Relaxed structures from a DFT study of ZrCl4 adsorbed on Ge(111), with one H on each top Ge atom

They can include metastable forms and reference structures, such as a clean host or a free molecule. Learned potentials proposed many of the starting structures, and made any amorphous part.

A slab (Cl4Ge54H18Zr), relaxed in r2SCAN+rVV10 with the first 27 atoms held:
77
Lattice="11.9997 0 0 -5.9999 10.3921 0 0 0 31" pbc="T T F"
H 0 0 5
H 4 0 5
H 8 0 5
H -2 3.464 5
H 2 3.464 5
H 6 3.464 5
H -4 6.928 5
H 0 6.928 5
H 4 6.928 5
Ge 0 0 6.541
Ge 4 0 6.541
Ge 8 0 6.541
Ge -2 3.464 6.541
Ge 2 3.464 6.541
Ge 6 3.464 6.541
Ge -4 6.928 6.541
Ge 0 6.928 6.541
Ge 4 6.928 6.541
Ge 0 2.309 7.358
Ge 4 2.309 7.358
Ge 8 2.309 7.358
Ge -2 5.773 7.358
Ge 2 5.773 7.358
Ge 6 5.773 7.358
Ge -4 9.237 7.358
Ge 0 9.237 7.358
Ge 4 9.237 7.358
Ge 0.002 2.309 9.794
Ge 4.002 2.307 9.791
Ge 8.003 2.307 9.791
Ge -1.995 5.773 9.799
Ge 2 5.773 9.799
Ge 6.002 5.772 9.791
Ge -3.996 9.235 9.794
Ge 0.002 9.233 9.799
Ge 4.001 9.235 9.794
Ge 2.003 1.151 10.605
Ge 6.004 1.153 10.602
Ge 10.005 1.151 10.605
Ge 0.004 4.615 10.626
Ge 4.005 4.615 10.602
Ge 8.003 4.615 10.602
Ge -1.997 8.08 10.627
Ge 2.005 8.08 10.626
Ge 6.004 8.081 10.605
Ge 2.003 1.149 13.04
Ge 6.005 1.154 13.037
Ge 10.007 1.15 13.04
Ge 4.01 4.613 13.037
Ge 8.003 4.613 13.037
Ge 6.005 8.082 13.04
Ge 0.006 4.591 13.077
Ge -2.015 8.091 13.078
Ge 2.026 8.09 13.078
Ge 4.007 0.016 13.837
Ge 8.006 0.015 13.837
Ge 2.026 3.45 13.837
Ge 6.008 3.459 13.825
Ge 9.989 3.451 13.837
Ge 0.007 6.923 13.791
Ge 4.025 6.912 13.837
Ge 7.989 6.913 13.837
Ge -5.994 10.388 13.831
H 4.011 0.057 15.374
H 8.007 0.057 15.374
H 2.064 3.429 15.374
H 9.955 3.429 15.374
H 6.01 3.458 15.366
H 0.01 6.919 15.361
H 4.064 6.889 15.374
H 7.955 6.89 15.374
H -5.991 10.386 15.372
Cl 0.011 4.64 17.229
Cl -1.965 8.059 17.218
Cl 1.985 8.06 17.218
Zr 0.011 6.922 17.746
Cl 0.011 6.932 20.07

A slab (Cl4Ge54H18Zr), relaxed in r2SCAN+rVV10 with the first 27 atoms held:
77
Lattice="11.9997 0 0 -5.9999 10.3921 0 0 0 31" pbc="T T F"
H 0 0 5
H 4 0 5
H 8 0 5
H -2 3.464 5
H 2 3.464 5
H 6 3.464 5
H -4 6.928 5
H 0 6.928 5
H 4 6.928 5
Ge 0 0 6.541
Ge 4 0 6.541
Ge 8 0 6.541
Ge -2 3.464 6.541
Ge 2 3.464 6.541
Ge 6 3.464 6.541
Ge -4 6.928 6.541
Ge 0 6.928 6.541
Ge 4 6.928 6.541
Ge 0 2.309 7.358
Ge 4 2.309 7.358
Ge 8 2.309 7.358
Ge -2 5.773 7.358
Ge 2 5.773 7.358
Ge 6 5.773 7.358
Ge -4 9.237 7.358
Ge 0 9.237 7.358
Ge 4 9.237 7.358
Ge -0.001 2.31 9.795
Ge 4.001 2.31 9.789
Ge 8.004 2.31 9.795
Ge -1.998 5.769 9.795
Ge 2 5.772 9.799
Ge 6.003 5.771 9.799
Ge -4 9.235 9.789
Ge 0.003 9.235 9.79
Ge 4.001 9.237 9.799
Ge 2.003 1.152 10.594
Ge 6.002 1.153 10.594
Ge 10.003 1.153 10.621
Ge 0.003 4.617 10.621
Ge 4.003 4.617 10.618
Ge 8.003 4.616 10.62
Ge -1.998 8.081 10.594
Ge 2.003 8.081 10.619
Ge 6.003 8.081 10.618
Ge 2.007 1.15 13.023
Ge 5.999 1.151 13.023
Ge -1.998 8.085 13.023
Ge 10.004 1.152 13.065
Ge 0.004 4.616 13.065
Ge 4.004 4.592 13.065
Ge 8.005 4.615 13.064
Ge 1.982 8.093 13.067
Ge 6.025 8.091 13.065
Ge 0.018 0.011 13.837
Ge 7.991 0.013 13.837
Ge 1.999 3.442 13.837
Ge 6.013 3.444 13.838
Ge -1.994 3.46 13.848
Ge -3.976 6.927 13.838
Ge -0.016 6.929 13.837
Ge 4.004 6.925 13.777
Ge -1.995 10.389 13.815
H 4.012 6.921 15.345
H 0.071 0.033 15.373
H 7.941 0.036 15.373
H 2.007 3.386 15.373
H 6.01 3.391 15.374
H -1.992 3.459 15.389
H -3.932 6.955 15.374
H -0.061 6.96 15.373
H -1.993 10.388 15.356
Cl 2.013 5.79 17.156
Cl 5.965 5.793 17.201
Cl 3.992 9.217 17.155
Zr 3.983 6.938 17.689
Cl 3.949 6.958 20.013

A slab (Cl4Ge54H18Zr), relaxed in r2SCAN+rVV10 with the first 27 atoms held:
77
Lattice="11.9997 0 0 -5.9999 10.3921 0 0 0 31" pbc="T T F"
H 0 0 5
H 4 0 5
H 8 0 5
H -2 3.464 5
H 2 3.464 5
H 6 3.464 5
H -4 6.928 5
H 0 6.928 5
H 4 6.928 5
Ge 0 0 6.541
Ge 4 0 6.541
Ge 8 0 6.541
Ge -2 3.464 6.541
Ge 2 3.464 6.541
Ge 6 3.464 6.541
Ge -4 6.928 6.541
Ge 0 6.928 6.541
Ge 4 6.928 6.541
Ge 0 2.309 7.358
Ge 4 2.309 7.358
Ge 8 2.309 7.358
Ge -2 5.773 7.358
Ge 2 5.773 7.358
Ge 6 5.773 7.358
Ge -4 9.237 7.358
Ge 0 9.237 7.358
Ge 4 9.237 7.358
Ge 0.005 2.309 9.799
Ge 4.001 2.309 9.799
Ge 8.003 2.309 9.79
Ge -1.996 5.771 9.793
Ge 2.003 5.77 9.799
Ge 6.002 5.771 9.793
Ge -3.997 9.238 9.793
Ge 0.002 9.235 9.79
Ge 4.004 9.236 9.79
Ge 2.005 1.151 10.625
Ge 6.005 1.152 10.602
Ge 10.004 1.152 10.602
Ge 0.004 4.617 10.626
Ge 4.006 4.617 10.626
Ge 8.005 4.617 10.604
Ge -1.997 8.08 10.604
Ge 2.005 8.081 10.602
Ge 6.006 8.08 10.604
Ge 6.011 1.149 13.036
Ge 10.004 1.15 13.036
Ge 8.007 4.619 13.04
Ge -1.996 8.079 13.04
Ge 2.006 8.083 13.036
Ge 6.008 8.079 13.04
Ge 2.007 1.128 13.076
Ge -0.014 4.628 13.077
Ge 4.028 4.627 13.077
Ge 6.026 3.448 13.836
Ge 9.991 3.45 13.837
Ge 2.008 3.46 13.788
Ge -3.993 6.925 13.831
Ge 0.009 6.945 13.836
Ge 4.007 6.945 13.836
Ge -1.973 10.379 13.837
Ge 2.009 10.388 13.824
Ge 5.99 10.38 13.836
H 6.067 3.424 15.373
H 9.957 3.426 15.374
H 2.011 3.458 15.358
H -3.99 6.923 15.371
H 0.012 6.988 15.373
H 4.008 6.989 15.373
H -1.934 10.357 15.373
H 2.011 10.387 15.365
H 5.956 10.357 15.374
Cl 2.011 1.186 17.218
Cl 0.042 4.608 17.209
Cl 3.991 4.606 17.202
Zr 2.017 3.468 17.735
Cl 2.026 3.478 20.059

A slab (Cl4Ge54H18Zr), relaxed in r2SCAN+rVV10 with the first 27 atoms held:
77
Lattice="11.9997 0 0 -5.9999 10.3921 0 0 0 31" pbc="T T F"
H 0 0 5
H 4 0 5
H 8 0 5
H -2 3.464 5
H 2 3.464 5
H 6 3.464 5
H -4 6.928 5
H 0 6.928 5
H 4 6.928 5
Ge 0 0 6.541
Ge 4 0 6.541
Ge 8 0 6.541
Ge -2 3.464 6.541
Ge 2 3.464 6.541
Ge 6 3.464 6.541
Ge -4 6.928 6.541
Ge 0 6.928 6.541
Ge 4 6.928 6.541
Ge 0 2.309 7.358
Ge 4 2.309 7.358
Ge 8 2.309 7.358
Ge -2 5.773 7.358
Ge 2 5.773 7.358
Ge 6 5.773 7.358
Ge -4 9.237 7.358
Ge 0 9.237 7.358
Ge 4 9.237 7.358
Ge 0.003 2.307 9.79
Ge 4.002 2.309 9.793
Ge 8.001 2.307 9.79
Ge -1.998 5.773 9.79
Ge 2.004 5.773 9.799
Ge 6 5.773 9.799
Ge -3.999 9.235 9.793
Ge 0.003 9.235 9.793
Ge 4.002 9.233 9.799
Ge 2.005 1.151 10.604
Ge 6.002 1.152 10.605
Ge 10.004 1.153 10.602
Ge 0.003 4.616 10.602
Ge 4.004 4.615 10.626
Ge 8.004 4.616 10.602
Ge -1.996 8.081 10.605
Ge 2.003 8.081 10.626
Ge 6.005 8.081 10.626
Ge 2.007 1.15 13.04
Ge 6.002 1.15 13.04
Ge 10.005 1.155 13.036
Ge 0.002 4.614 13.036
Ge 8.009 4.613 13.037
Ge -1.995 8.082 13.04
Ge 4.006 4.591 13.078
Ge 1.984 8.091 13.077
Ge 6.026 8.091 13.078
Ge 0.005 0.016 13.837
Ge 8.007 0.016 13.837
Ge -1.993 3.459 13.824
Ge 1.988 3.451 13.837
Ge 6.025 3.45 13.837
Ge -3.976 6.912 13.837
Ge -0.011 6.913 13.837
Ge 4.006 6.924 13.789
Ge -1.994 10.388 13.831
H 0.007 0.059 15.374
H 8.01 0.058 15.374
H 1.952 3.428 15.374
H 6.065 3.428 15.374
H -1.991 3.458 15.365
H -3.936 6.889 15.374
H -0.046 6.889 15.374
H 4.008 6.923 15.359
H -1.992 10.387 15.372
Cl 4.004 4.643 17.213
Cl 2.03 8.063 17.214
Cl 5.979 8.064 17.215
Zr 4.004 6.923 17.738
Cl 4.004 6.922 20.062
